Simulation summary

At the LAK level, Sb substituting for Te in SnGeSTe (R3m) (1 in 7) (remark: doubtful: it includes the strain energy of another functional's geometry) shows a substitution energy of 0.53 eV.

According to rev-vdW-DF2, a 2D sheet of orthorhombic As1 O4 P1 (No. 62) (1L) has an E$_{vac}$ − E$_{CBM}$ of 4.61 eV.

According to PBE+D3, the (11-20) surface of CSi3 (R3m) (3.4 Å film) has a valence band maximum below the vacuum level of 5.02 eV.

According to PBE, cubic Mn1 Pt1 Sb1 (No. 216) has a magnetization M of 1.35 μB/atom. When it is measured, the saturation moment per atom is 1.38 μB (C1b).

According to PBEsol+D3(BJ), the neutral point defect V$_{As}$ in rhombohedral ordered AlP$_{0.5}$As$_{0.5}$ (No. 160) (+4.5% biaxial strain in the (0001) plane (cubic {111}), 28-atom supercell) has a cell spin magnetic moment of 1 Bohr magnetons and a maximum atom-resolved spin moment of 0.054 Bohr magnetons.

At the SevenNet-l3i5 (machine-learned potential) level, rhombohedral ordered In$_{0.5}$Al$_{1.5}$O$_3$ (No. 146) shows an average volume per atom of 9.7 Å³/atom.

At the PBE level, PdTeSe (C2/m) shows an average volume per atom of 22.8 Å³/atom.

At the PW91 level, fcc gold (1 1 1) (thickness t = 11.8 Å) shows an average DOS within approximately ±0.2 eV of the Fermi level of 0.307 states/eV per atom.